Simulation summary

crystal	system	functional	remark	result
Pca21-phase HfO₂ in which Zr fills adjacent cation planes normal to a in turn, on 25% of the cation sites	σ = 0, Hf₂₄Zr₈O₆₄ supercell	PBEsol	-	computed energy gap (counting any defect levels) 4.14 eV
wurtzite Al0.75Sc0.25N with Zr on 6.25% of the cation sites and compensating vacancies on 2.08% of the cation sites	(0001) film at -3% biaxial strain, one quasi-random Al32Sc12Zr3N48 cell	r²SCAN+rVV10	the same calculation in HSE06 missed its lab check	computed energy gap (counting any defect levels) 2.63 eV
zinc blende GaN with Ca on 25% of the cation sites and Hf on 25% of the cation sites	stress-free, one quasi-random Ga24Ca12Hf12N48 cell	HSE06 on r²SCAN+rVV10 geometries	this method missed its lab check	computed energy gap (counting any defect levels) 2.23 eV
non-polar orthorhombic (Pbcn) HfO2 with Ce on 6.25% of the cation sites, with the dopants filling adjacent cation planes in turn, normal to the polar phase's c axis	σ = 0, Hf₃₀Ce₂O₆₄ supercell	HSE06 on r²SCAN+rVV10 geometries	not checked against measurements	computed energy gap (counting any defect levels) 4.24 eV
Ba-doped polar orthorhombic Hf₀.₅Zr₀.₅O₂ (Pca2₁) with Ba on 3.12% of cation sites and charge-compensating vacancies on 1.56% of O sites	stress-free, single Zr₁₆Hf₁₅BaO₆₃ special quasirandom structure, lowest-barrier path found without constraints for polarization reversal in 32 formula units	HSE06 on r²SCAN+rVV10 geometries	-	computed energy gap (at the transition state) 5.47 eV
polar orthorhombic (Pca21) Hf0.5Zr0.5O2 with In on 12.5% of the cation sites and compensating vacancies on 3.12% of the O sites	stress-free, one quasi-random Hf14Zr14In4O62 cell	HSE06	not checked against measurements	computed energy gap (counting any defect levels) 4.79 eV
wurtzite GaN with Li on 2.08% of the cation sites and Zr on 4.17% of the cation sites	stress-free, one quasi-random Ga45Zr2LiN48 cell	HSE06	this method missed its lab check	computed energy gap (counting any defect levels) 2.79 eV
antipolar Pbca HfO₂ co-doped with 3.12% Al and 3.12% Gd on the cation sublattice and charge-compensated by 1.56% vacancies on the O sublattice	fully relaxed Hf₃₀AlGdO₆₃ supercell, one special quasi-random structure	HSE06 on r²SCAN+rVV10 geometries	not checked against measurements; 4f levels left out	computed energy gap (counting any defect levels) 5.81 eV
tetragonal (P42/nmc) HfO2 with Si on 6.25% of the cation sites	clamped to the polar phase's (001) plane at -2% biaxial strain, in its own lowest orientation, one quasi-random Hf30Si2O64 cell	r2SCAN	not checked against measurements; the tetragonal cell is distorted, and is tetragonal only on average	computed energy gap (counting any defect levels) 4.94 eV
polar o-phase ZrO₂ with Ge on 6.25% of cation sites, the dopants occupying neighbouring cation planes one after another, perpendicular to the Pca2_1 c axis	free of stress, Zr₃₀Ge₂O₆₄ per cell, coherent 180° polarization switching through the tetragonal (t) phase	HSE06 on r²SCAN+rVV10 geometries	-	computed energy gap (at the transition state) 5.63 eV
Al-doped polar orthorhombic Hf₀.₅Zr₀.₅O₂ (Pca2₁) with Al on 6.25% of cation sites and charge-compensating vacancies on 1.56% of O sites	(111) epitaxial film, +1% biaxial strain, alloy modeled by one Hf₁₅Zr₁₅Al₂O₆₃ SQS	r²SCAN+rVV10	not checked against measurements	computed energy gap (counting any defect levels) 3.98 eV
polar orthorhombic (Pca21) Hf₀.₅Zr₀.₅O₂	film orientation (111), biaxial strain -2%, one Hf₁₆Zr₁₆O₆₄ SQS, switching path: uniform, via Pbcm, oxygen through the cation planes	HSE06 on r²SCAN+rVV10 geometries	-	computed energy gap (at the transition state) 5.77 eV
layered hexagonal (held flat) AlN with Lu on 25% of the cation sites	stress-free, one quasi-random Al36Lu12N48 cell	HSE06 on r²SCAN+rVV10 geometries	this method missed its lab check	computed energy gap (counting any defect levels) 3.05 eV
antipolar Pbca-Hf₀.₅Zr₀.₅O₂ with 6.25% of the host cations replaced by germanium	in-plane lattice fixed to the polar phase's (001) plane at +3% biaxial strain, most stable orientation of this phase, one Hf₁₅Zr₁₅Ge₂O₆₄ special quasirandom structure	HSE06 on r²SCAN+rVV10 geometries	not checked against measurements	computed energy gap (counting any defect levels) 4.86 eV
Al₀.₆₇Sc₀.₃₃N, layered hexagonal, buckling suppressed by constraint, La dopant on 16.7% of cation sites	film constrained in plane to the (0001) net of the wurtzite phase, equibiaxial strain +3%, alloy modeled by one Al₂₄Sc₁₆La₈N₄₈ SQS	HSE06 on r²SCAN+rVV10 geometries	this method missed its lab check	computed energy gap (counting any defect levels) 2.02 eV
AlN, layered hexagonal, buckling suppressed by constraint, In dopant on 16.7% of cation sites	film constrained in plane to the (0001) net of the wurtzite phase, equibiaxial strain -1%, alloy modeled by one Al₄₀In₈N₄₈ SQS	HSE06 on r²SCAN+rVV10 geometries	this method missed its lab check	computed energy gap (counting any defect levels) 3.75 eV
tetragonal P42/nmc HfO₂ with Fe substituting 12.5% of the cation sites and charge-compensating vacancies on 3.12% of the O sites	fully relaxed Hf₂₈Fe₄O₆₂ supercell, one special quasi-random structure	PBEsol	not checked against measurements; the tetragonal cell is distorted, and is tetragonal only on average	computed energy gap (counting any defect levels) 0.70 eV
Gd/Ta co-substituted ZrO₂ (monoclinic, P21/c) with cation fractions of 12.5% and 12.5%, respectively	fully relaxed Zr₂₄Gd₄Ta₄O₆₄ supercell, one special quasi-random structure	HSE06	not checked against measurements; 4f levels left out	computed energy gap (counting any defect levels) 5.00 eV
Lu-substituted wurtzite Al₀.₇₅Sc₀.₂₅N (2.08% cation-site substitution)	0 GPa, one Al₃₅Sc₁₂LuN₄₈ quasirandom supercell, spatially uniform +P to −P switching through P6_3/mmc	HSE06 on r²SCAN+rVV10 geometries	-	computed energy gap (at the transition state) 3.11 eV
polar o-HfO₂ co-doped with cation-site Ta (3.12%) and anion-site N (1.56%)	fully relaxed Hf₃₁TaO₆₃N supercell, one special quasi-random structure	HSE06	not checked against measurements	computed energy gap (counting any defect levels) 5.15 eV
tetragonal P42/nmc Hf₀.₅Zr₀.₅O₂ with Dy substituting 12.5% of the cation sites and charge-compensating vacancies on 3.12% of the O sites	fully relaxed Hf₁₄Zr₁₄Dy₄O₆₂ supercell, one special quasi-random structure	HSE06 on r²SCAN+rVV10 geometries	not checked against measurements; the tetragonal cell is distorted, and is tetragonal only on average; nearer to cubic than to tetragonal; 4f levels left out	computed energy gap (counting any defect levels) 5.59 eV
rock-salt MgO supercell with 4 of its 16 Mg atoms replaced by Be	one quasirandom P1 structure, (001) film strained to match the NbN lattice in plane	DD-PBE0 on r²SCAN+rVV10 geometries	not checked against measurements; the rock-salt cell is far from its ideal form	computed energy gap 7.44 eV
rock-salt MgO supercell with 4 of its 16 Mg atoms replaced by Be	disorder represented by one quasirandom cell (P1), (111) film with both in-plane strains at +2%	HSE06 on r²SCAN+rVV10 geometries	not checked against measurements; for one orientation of the dopants	computed energy gap 6.18 eV
Nd-doped m-Hf₀.₅Zr₀.₅O₂ (P21/c), 12.5 cat% Nd, with 3.12% compensating O vacancies	fully relaxed Hf₁₄Zr₁₄Nd₄O₆₂ supercell, one special quasi-random structure	HSE06	not checked against measurements; 4f levels left out	computed energy gap (counting any defect levels) 5.25 eV